Computed values

DFT (r2SCAN) run on tetragonal TiRhIn (P4/mmm, tetragonal) finished: resistivity times mean free path along worst axis = 47.3 ×10⁻¹⁶ Ω m²
r²SCAN+U run on rhombohedral Co2Fe3Cr(PO4)6 (R3, rhombohedral) finished: mean Bader basin volume (Co) = 10.5 Å³, mean Bader basin volume (Fe) = 7.4 Å³, mean Bader basin volume (Cr) = 6.7 Å³, mean Bader basin volume (P) = 2.8 Å³, mean Bader basin volume (O) = 14.9 Å³
DFT (r2SCAN) run on orthorhombic Gd3SbO7 (Cmcm, orthorhombic) finished: electrons per atom (filled shells, Gd 5d) = 1.1, band centre from the valence band top (filled shells, Gd 5d) = -2.51 eV, electrons per atom (filled shells, Gd 4f) = 7.1, band centre from the valence band top (filled shells, Gd 4f) = -2.33 eV, electrons per atom (filled shells, Sb 5s) = 0.7, band centre from the valence band top (filled shells, Sb 5s) = -8.00 eV
DFT (r2SCAN) run on trigonal YPt2In2 (P-3m1, trigonal) finished: absorption of a small sphere in water (400 to 700 nm) = 14 μm²/μm³, absorption of a small sphere in water (700 to 1350 nm) = 5.3 μm²/μm³
DFT (r2SCAN) run on tetragonal PdAu2Zn (I4/mmm, tetragonal) finished: mean Bader charge (Pd) = -0.18 e, mean Bader charge (Au) = -0.24 e, mean Bader charge (Zn) = 0.66 e
DFT (r2SCAN) run on orthorhombic SrLaAu3 (Cmcm, orthorhombic) finished: elastic constant (C44) = 18.1 GPa, elastic constant (C55) = 28.3 GPa, elastic constant (C66) = 15.5 GPa
r²SCAN+rVV10 run on tetragonal KPb2Cl6 (P42/mnm, tetragonal) finished: plasma frequency = 1.58 eV, rms Fermi velocity = 3.35 ×10⁵ m/s, resistivity times mean free path = 66.5 ×10⁻¹⁶ Ω m², lowest plasma frequency = 0.54 eV, highest plasma frequency = 1.90 eV, resistivity times mean free path along best axis = 46.1 ×10⁻¹⁶ Ω m²
DFT (r2SCAN) run on rhombohedral K2Sn(BO3)2 (R-3m, rhombohedral) finished: energy above hull = 5 meV/atom, cohesive energy = 5.43 eV/atom, density = 3.80 g/cm³, formation energy with spin-orbit coupling = -2.297 eV/atom